[r2SCAN with HSE06 band edges] titanium pyroarsenate in C2/c, #15, interstitial O: number of unpaired electrons (q = +2) = 0.00, number of unpaired electrons (q = +1) = 1, number of unpaired electrons (q = 0) = 0.00, number of unpaired electrons (q = -2) = 0.00
[r2SCAN with HSE06 band edges] kyanite (Al₂SiO₅), N substitutional on O, site 2i at 0.26 0.5 0.72: number of unpaired electrons (q = +3) = 0.00, number of unpaired electrons (q = +2) = 1, number of unpaired electrons (q = +1) = 0.00, number of unpaired electrons (q = 0) = 1, number of unpaired electrons (q = -1) = 0.00
[r2SCAN+rVV10 with HSE06 band edges] InGa₂As₃ in Cc, #9, Co substitutional on Ga, site 4a at 0.5 0.25 -0.0: number of unpaired electrons (q = 0) = 2, number of unpaired electrons (q = -1) = 3
[r2SCAN with HSE06 band edges] CaSe2O5 in Pbca, F on O's site, site 8c at 0.1 0.52 0.18 (remark: further charges may be stable): number of unpaired electrons (q = +1) = 0.00, number of unpaired electrons (q = 0) = 1, number of unpaired electrons (q = -1) = 0.00
[r2SCAN with HSE06 band edges] ScAlN2 in Pmc21, Fe on Sc's site: number of unpaired electrons (q = +3) = 2, number of unpaired electrons (q = +2) = 3, number of unpaired electrons (q = +1) = 4, number of unpaired electrons (q = 0) = 5, number of unpaired electrons (q = -1) = 4, number of unpaired electrons (q = -2) = 3
[r2SCAN with HSE06 band edges] chalcopyrite CuInS2 in I-42d, Cu on In's site (remark: further charges may be stable): number of unpaired electrons (q = 0) = 2, number of unpaired electrons (q = -1) = 1
[r2SCAN with HSE06 band edges] beta-hafnium molybdate in C2/c, #15, C substitutional on O, site 8f at 0.15 0.16 0.94 (remark: further charges may be stable): number of unpaired electrons (q = +4) = 0.00, number of unpaired electrons (q = +3) = 1, number of unpaired electrons (q = +2) = 0.00, number of unpaired electrons (q = +1) = 1, number of unpaired electrons (q = 0) = 0.00
[r2SCAN+rVV10 with HSE06 band edges] BiTeI in P21/m, Sn on Bi's site: number of unpaired electrons (q = +1) = 0.00, number of unpaired electrons (q = 0) = 1, number of unpaired electrons (q = -1) = 0.00
[r2SCAN with HSE06 band edges] MgTi₂O₂(PO₄)₂ in P2₁/c, #14, vanadium substitutional on Mg (remark: further charges may be stable): number of unpaired electrons (q = +3) = 0.00, number of unpaired electrons (q = +2) = 1, number of unpaired electrons (q = +1) = 2, number of unpaired electrons (q = 0) = 3
[r2SCAN+rVV10 with HSE06 band edges] Ba₂Ge₂Te₅ in Pna2₁, #33, N substitutional on Te, site 4a at 0.06 0.68 0.95: number of unpaired electrons (q = 0) = 1, number of unpaired electrons (q = -1) = 0.00
[r2SCAN with HSE06 band edges] chalcopyrite copper aluminum selenide in I-42d, #122, Al-on-Se antisite defect: number of unpaired electrons (q = +1) = 0.00, number of unpaired electrons (q = 0) = 1, number of unpaired electrons (q = -1) = 0.00
[r2SCAN with HSE06 band edges] ceria (ceric oxide) in Fm-3m, #225, Fe substitutional on Ce (remark: further charges may be stable): number of unpaired electrons (q = +4) = 0.00, number of unpaired electrons (q = +3) = 1, number of unpaired electrons (q = +1) = 3, number of unpaired electrons (q = 0) = 4, number of unpaired electrons (q = -1) = 5, number of unpaired electrons (q = -2) = 4
[r2SCAN with HSE06 band edges] Cu2HgSiSe2S2 in Fmm2, V on Cu's site (remark: further charges may be stable): number of unpaired electrons (q = +2) = 2, number of unpaired electrons (q = +1) = 3
[r2SCAN+rVV10 with HSE06 band edges] 2H-tungsten(IV) selenide, vanadium substitutional on W: number of unpaired electrons (q = 0) = 1, number of unpaired electrons (q = -1) = 0.00
[r2SCAN+rVV10 with HSE06 band edges] C₆H₆N₄O₃Pb in P-1, #2, F substitutional on O, site 2i at 0.21 0.11 0.02: number of unpaired electrons (q = +1) = 0.00, number of unpaired electrons (q = 0) = 1, number of unpaired electrons (q = -1) = 0.00
[r2SCAN with HSE06 band edges] Sr₆YRh(BO₃)₆ in R-3, #148, Rh-site vacancy (remark: further charges may be stable): number of unpaired electrons (q = +1) = 0.00, number of unpaired electrons (q = -2) = 1, number of unpaired electrons (q = -3) = 0.00
[r2SCAN+rVV10 with HSE06 band edges] Te2SO7 in Pmn21, interstitial O (remark: further charges may be stable): number of unpaired electrons (q = +1) = 1, number of unpaired electrons (q = 0) = 0.00, number of unpaired electrons (q = -2) = 0.00
[r2SCAN with HSE06 band edges] lanthanum orthotantalate in Cmc2₁, #36, Ta-on-La antisite defect (remark: The perfect crystal gains by a distortion that a defect or a carrier set off in another calculation, so it is probably unstable at 0 K, and these numbers are for the undistorted form): number of unpaired electrons (q = +2) = 0.00, number of unpaired electrons (q = +1) = 1
[r2SCAN with HSE06 band edges] barium metasilicate in R-3m, #166, Ba-site vacancy, site 6c at 0 0 0.21: number of unpaired electrons (q = -1) = 1, number of unpaired electrons (q = -2) = 0.00
[r2SCAN with HSE06 band edges] Ca₂Hf₇O₁₆ in R-3, #148, N substitutional on O, site 6c at 0 0 0.43: number of unpaired electrons (q = +3) = 0.00, number of unpaired electrons (q = +2) = 1, number of unpaired electrons (q = +1) = 0.00, number of unpaired electrons (q = -1) = 0.00
[r2SCAN with HSE06 band edges] Sr₂Hf₃O₈ in C2/m, #12, Cl substitutional on O, site 4i at 0.4 0 0.54 (remark: further charges may be stable): number of unpaired electrons (q = +1) = 0.00, number of unpaired electrons (q = 0) = 1
[r2SCAN with HSE06 band edges] KPO3 in P21/c, C on O's site, site 4e at 0.16 0.04 0.14: number of unpaired electrons (q = +2) = 0.00, number of unpaired electrons (q = 0) = 0.00, number of unpaired electrons (q = -1) = 1, number of unpaired electrons (q = -2) = 0.00
[r2SCAN with HSE06 band edges] CeHf₃O₈ in P-1, #2, N substitutional on O, site 2i at 0.01 0.48 0.12: number of unpaired electrons (q = +3) = 0.00, number of unpaired electrons (q = +2) = 1, number of unpaired electrons (q = +1) = 0.00, number of unpaired electrons (q = -1) = 0.00
[r2SCAN with HSE06 band edges] Ba₄Nb₂O₉ in P6₃/m, #176, La substitutional on Ba, site 2b at 0 0 0: number of unpaired electrons (q = +1) = 0.00, number of unpaired electrons (q = 0) = 1, number of unpaired electrons (q = -3) = 0.00
[r2SCAN with HSE06 band edges] TlVO(SO₄)₂ in P2₁2₁2₁, #19, F substitutional on O, site 4a at 0.21 0.23 0.62 (remark: further charges may be stable): number of unpaired electrons (q = +1) = 0.00, number of unpaired electrons (q = 0) = 1
[r2SCAN with HSE06 band edges] Sr₃InRhO₆ in R-3c, #167, Li substitutional on Sr (remark: further charges may be stable): number of unpaired electrons (q = 0) = 1, number of unpaired electrons (q = -1) = 0.00
[r2SCAN with HSE06 band edges] CaSc₂TiO₆ in R3, #146, Sc-site vacancy, site 3a at 0 0 0.72 (remark: further charges may be stable): number of unpaired electrons (q = +3) = 0.00, number of unpaired electrons (q = +2) = 1, number of unpaired electrons (q = +1) = 2, number of unpaired electrons (q = 0) = 1, number of unpaired electrons (q = -3) = 0.00
[r2SCAN with HSE06 band edges] orthorhombic barium disilicate, Al substitutional on Si: number of unpaired electrons (q = +1) = 0.00, number of unpaired electrons (q = 0) = 1, number of unpaired electrons (q = -1) = 0.00
[r2SCAN with HSE06 band edges] Ba₆SrZr(BO₃)₆ in R-3, #148, K substitutional on Ba (remark: further charges may be stable): number of unpaired electrons (q = 0) = 1, number of unpaired electrons (q = -1) = 0.00
[r2SCAN with HSE06 band edges] tricalcium dinitride in R-3c, #167, N-site vacancy (remark: further charges may be stable): number of unpaired electrons (q = +2) = 1, number of unpaired electrons (q = +1) = 0.00
[r2SCAN with HSE06 band edges] Na₂Ta₄O₁₁ in R-3c, #167, Na-site vacancy (remark: further charges may be stable): number of unpaired electrons (q = +1) = 0.00, number of unpaired electrons (q = 0) = 1, number of unpaired electrons (q = -1) = 0.00
[r2SCAN with HSE06 band edges] IGZO in R3m, #160, vanadium substitutional on Ga: number of unpaired electrons (q = +2) = 0.00, number of unpaired electrons (q = +1) = 1, number of unpaired electrons (q = 0) = 2